Simulation summary

## Fe2Co3Ni4 [C2/m, monoclinic]
SevenNet-l3i5 (machine-learned potential) results
remark: doubtful: it relaxed to a cell whose proportions differ from the given one's by over 8%; without LO-TO splitting
top optical phonon: 261 cm⁻¹

## SrMg5Se2S4 [C2, monoclinic]
DFT-HSE06 results
energy of formation: -1.6 eV per atom

## ordered InAs0.2Sb0.8 [C2/m, monoclinic], neutral antimony monovacancy (V_Sb) (site 1 of 2), relative to the pure elements, supercell of 30 atoms
DFT-PBEsol results
defect formation energy: 0.4 eV

## CaZn4Si3 [P4/mmm, tetragonal], neutral zinc monovacancy (V_Zn), 32 atoms per supercell
DFT-PBEsol results
density of states within about 0.4 eV of the Fermi level: 0.234 states/eV per atom

## BaAg12 [C2/m, monoclinic], neutral silver self-interstitial (Ag_i), 26 atoms per supercell
DFT-HSE06 results
density of states within about 0.4 eV of the Fermi level: 0.243 states/eV per atom

## Heusler TiPd2Sn
PET-MAD-S 1.6 (machine-learned potential) results
energy of formation: -0.6 eV per atom

## Ti3W [Cmcm, orthorhombic], (001) facet, slab thickness = 8.8 Å
DFT-r2SCAN results
density of states within about 0.2 eV of the Fermi level: 1.244 states/eV per atom

## ZrO2 [Pnma]
DFT-r2SCAN results
onset of strong absorption (10 per μm): 5.214 eV
reflectance at 589 nm: 12.52 %
extinction coefficient at 589 nm: 0.000
refractive index at 193 nm: 2.464
extinction coefficient at 193 nm: 1.395
experiment: ZrO2 (phase not stated): refractive index 2.19 (average index)

## Sn4PbHgSe6 [C2/m, monoclinic]
DFT-HSE06 results
remark: doubtful: it includes the strain energy of another functional's geometry
energy of mixing from Sn5HgSe6 and Pb5HgSe6 in the C2/m structure: 2.657 meV/atom

## Ti3GeO8 [P-4m2, tetragonal], tantalum substituting for titanium (Ta_Ti) (site 1 of 2), 1/12 substitution
WC results
calculated widest gap near the Fermi level: 2.017 eV
calculated gap between filled and empty levels: 0.000 eV

## Mg3CuAl3Ge2 [P-62m, hexagonal], (10-10) facet, slab thickness = 17.4 Å
r2SCAN-L results
work function: 3.9 eV

## C15 UIr2, yttrium substituting for uranium (Y_U), 1/8 substitution
DFT-HSE06 results
remark: doubtful
net spin moment of the cell: 15.19 μB

## LaZn2In [Pmma, orthorhombic]
DFT-PBEsol results
density of states within about 0.4 eV of the Fermi level: 0.462 states/eV per atom

## CdTe [Pbca, orthorhombic], (001) facet, slab thickness = 8.0 Å
PET-OMat-S+D3(BJ) (machine-learned potential) results
surface energy: 0.4 J/m²

## Ta2TiSiC4 [P3m1, trigonal], (11-20) facet, slab thickness = 6.5 Å
DFT-PBEsol results
surface energy: 2.1 J/m²

## NiSnSb [R-3m, rhombohedral], indium substituting for tin (In_Sn), 12.5% In doping
DFT-r2SCAN results
density of states within about 0.4 eV of the Fermi level: 0.463 states/eV per atom

## Cs2Ga2P2O [C2/m, monoclinic]
DFT-PBEsol results
bulk modulus: 34 GPa

## Ba8RhAu4 [R-3m, rhombohedral]
DFT-HSE06 results
density of states within about 0.4 eV of the Fermi level: 0.630 states/eV per atom

## FeCoNi4 [Pmm2], (110) surface, 6.0 Å film
DFT-r2SCAN results
calculated band gap: 0.0 eV

## ZrTi2VN4 [R-3m], S substituting for N (next to 3 Ti and 3 Zr), 1 in 16
DFT-HSE06 results
substitution energy: 0.1 eV

## AlNbO4 [I41md, tetragonal]
DFT-HSE06 results
calculated smallest direct gap: 3.758 eV

## Fe3Co3Ga2 [Pmmm], Pt substituting for Fe (next to 4 Fe and 4 Ga), 16.7% Pt
PBEsol+DMFT results
largest lasting moment of a d shell in the paramagnet: 2.536 μB
largest instantaneous moment of a d shell: 2.749 μB

## In3GaAl2As5P [Cm, monoclinic]
HSE12s results
remark: doubtful: it includes the strain energy of another functional's geometry
energy of mixing from In3GaAl2As6 and In3GaAl2P6 in the Cm structure: -0.331 meV/atom

## Pd6AgBi [P4/mmm, tetragonal], neutral interstitial nitrogen atom (N_i), relative to the pure elements, supercell of 32 atoms
r2SCAN+SOC results
remark: doubtful: it includes the strain energy of another functional's geometry
defect formation energy: 2.3 eV

## TiMnFePt [F-43m, cubic], neutral platinum-on-iron antisite (Pt_Fe), relative to the pure elements, supercell of 32 atoms
DFT-r2SCAN results
remark: doubtful: it includes the strain energy of another functional's geometry
defect formation energy: -1.1 eV

## Nb3MoCo8 [P3m1, trigonal]
DFT-r2SCAN results
lattice constant a: 4.771 Å
lattice constant c: 7.828 Å

## K4NiO4 [C2/m, monoclinic]
optPBE-vdW results
density of states within about 0.4 eV of the Fermi level: 0.657 states/eV per atom
spin polarisation near the Fermi level: -79.86 %
largest spin moment on one atom: 0.818 μB

## Co3CuAl4 [P4/mmm, tetragonal], (110) facet, slab thickness = 4.0 Å
BEEF-vdW results
density of states within about 0.2 eV of the Fermi level: 1.002 states/eV per atom

## ZrTaC2 [R-3m, rhombohedral], neutral tantalum monovacancy (V_Ta), relative to the pure elements, supercell of 32 atoms
PET-OMAD-S (machine-learned potential) results
defect formation energy: 6.4 eV

## ordered Ge1.5SnSi0.5N4 [Pm, monoclinic]
DFT-r2SCAN results
lattice constant a: 8.160 Å
lattice constant b: 3.163 Å
lattice constant c: 8.190 Å

## Mg7In2Ga2 [C2/m, monoclinic], thallium substituting for indium (Tl_In), 1/6 substitution
DFT (LDA) results
remark: doubtful: it includes the strain energy of another functional's geometry
substitution energy: 0.1 eV

## ordered Hf0.25Zr0.75Se1.5Te0.5 [P3m1, trigonal], phosphorus substituting for selenium (P_Se) (site 2 of 6), 1/18 substitution
HSE06+D3(BJ) results
density of states within about 0.4 eV of the Fermi level: 0.083 states/eV per atom